- bare Cu(111), reaction Ru(EtCp)2 → Ru(EtCp)* + EtCp* (Ru(EtCp)2 = bis(ethylcyclopentadienyl)ruthenium) at a full inhibitor layer of hexanethiol (bound by HexSH → C6H13S* + ½ H2; 6.1 per nm²), less one molecule per cell,, 1.48 nm² cell: r2SCAN+rVV10 (remark: not checked against measurements; from a constrained structure, not a true saddle; the inhibitors move aside, over an unknown barrier) transition-state energy (relative to the separated reactants) 5.53 eV, activation barrier (from the adsorbed state) 6.20 eV, shift of the transition-state energy by the inhibitor (inhibited less uninhibited surface, each at its best site) 5.66 eV
- monoclinic ordered Ga0.125Al0.875N [Cm], point defect Na_i, an ordered alloy: r²SCAN (remark: this charge state isn't settled) Bader charge of the Na atom (defect charge -1) 0.77 e
- gas-phase reaction SnH3(NH2) → SnH2 + NH3: ωB97M(2)//PBE0-D3(BJ) (remark: not checked against measurements) activation enthalpy at 298 K (one step) 211.4 kJ/mol
- bare W(110) surface, reaction Hf(NMe2)4 → C8H23HfN4* + H* (by C-H scission; Hf(NMe2)4 = tetrakis(dimethylamido)hafnium) at a full inhibitor layer of ethanethiol (bound by EtSH → C2H5S* + ½ H2; 6.1 per nm²), less one molecule per cell,, 1.48 nm² cell, gas at 10 Pa: transition-state theory on rev-vdW-DF2//r2SCAN+rVV10 (remark: not checked against measurements; the inhibitors move aside, over an unknown barrier; with estimated vibrations) Arrhenius activation energy of the reaction from the adsorbed state (250 °C) 0.88 eV, log10 of the rate constant of the reaction from the adsorbed state in s⁻¹ (250 °C) 0.0, log10 of the reverse rate constant in s⁻¹ (250 °C) 3.5, log10 of the reaction probability per collision (250 °C) -15.6
- conversion of Zn(OH)(OIn(OH)2(H2O))(H2O)2 into In(OH)3(H2O) and ZnCl(OH)(H2O)2 by reaction with HCl in water, undissociated molecules at 1 mol/L in pure water, no explicit solvent: PBE0-D3(BJ)/SMD//B3LYP-D4 (remark: checked against only a few measurements) Gibbs energy of reaction at 25 °C -44.6 kJ/mol
- diffusion of the interstitial H along the Σ5 (210)[001] symmetric tilt grain boundary in diamond-cubic Si, charge -1: DD-PBE0 (remark: not checked against measurements; no finite-size charge correction) migration barrier (along [001]) 0.73 eV, migration barrier (along [1-20]) 0.95 eV, migration barrier in the easiest direction minus the bulk's 0.31 eV
- α-cristobalite SiO2(101) with 4.9 single silanols per nm², C atom (in C6H14O3V; bonded to 3 H and C; one of 4 alike) of the adsorbed product of the step O-H* + VO(OiPr)3 → O-VO(OiPr)2* + iPrOH, coverage 0.61 per nm²: r2SCAN+rVV10 (remark: the product may have lower forms) bond length C-H 1.09 Å, bond length C-C 1.51 Å, height above the adsorbate-free surface's top heavy atom 3.2 Å
- gas-phase dissociation TiF4(PMe3)⁺ (in loosely held pieces) → TiF4 + PMe3⁺: ωB97M-V//ωB97X-D3(BJ) (remark: not checked against measurements) dissociation energy at 0 K 0.49 eV
- O vacancy near the interface of the (001) face of monoclinic HfO2 on amorphous SiO2, 2.5 Å into the monoclinic HfO2 from interface 1, total charge 0, reaction: among the atoms of the O vacancy + H2, a step that breaks Hf-H and forms Hf-H and Hf-H: HSE06 (remark: one path at one site in one model; the start was held apart, and is no minimum; not checked against measurements) energy of the initial state relative to the neutral site alone and H2 in the gas 0.29 eV
- a-InGaZnO4 (cooling rate 3 K/ps), Zn atom (bonded to 4 O at 1.92 to 2.09 Å), defect-free, quenched sample 2: HSE06 on r2SCAN geometries (remark: such values missed their lab check; a learned potential made the glass) quadrupole coupling C_Q of ⁶⁷Zn 23.6 MHz
- amorphous In-Ga-Zn oxide (In:Ga:Zn = 4:1:1), O atom (bonded to 2 In and 1 Ga at 1.83 to 2.17 Å), defect-free, quenched sample 4: r²SCAN (remark: such values missed their lab check; a learned potential made the glass) quadrupole coupling C_Q of ¹⁷O 4.78 MHz, field-gradient asymmetry η 0.67
- bare Ru(0001) surface, reaction CoCp(CO)2 → C7H4CoO2* + H* (by C-H scission; CoCp(CO)2 = dicarbonyl(cyclopentadienyl)cobalt) at a full inhibitor layer of (dimethylamino)trimethylsilane (bound by SiMe3(NMe2) → SiC5H14N* + ½ H2; 1.9 per nm²), 1.57 nm² cell, gas at 10 Pa: transition-state theory on rev-vdW-DF2//r2SCAN+rVV10 (remark: not checked against measurements; from a constrained structure, not a true saddle; the inhibitors move aside, over an unknown barrier; the rate leaves out the wait in a deeper state, so may be far too fast; the top may be a constrained point on the way into the layer; with estimated vibrations) Arrhenius activation energy of the reaction from the adsorbed state (250 °C) 0.98 eV, log10 of the rate constant of the reaction from the adsorbed state in s⁻¹ (250 °C) 2.5, log10 of the reverse rate constant in s⁻¹ (250 °C) -8.9, log10 of the reaction probability per collision (250 °C) -12.5